2H-WSe2 (P63/mmc) with V on 12.5% of the W sites (2.0×10²¹ cm⁻³), bulk layered crystal, periodic array of neutral dopants, at the undoped r2SCAN+rVV10 lattice, no spin-orbit coupling by HSE06 on r2SCAN+rVV10 geometries (remark: not checked against measurements; the valence band edge is ill-defined) => centroid of the majority-spin V d resonance in the conduction band, measured from the valence band maximum 2.00 eV, onset of the majority-spin V d-derived states in the conduction band above the VBM 1.52 eV, E_top − E_VBM of the majority-spin V d resonance in the conduction band 2.61 eV, occupation of the V d level in the conduction band in the majority-spin channel 0.0 %, V weight of the majority-spin V d level in the conduction band 46 %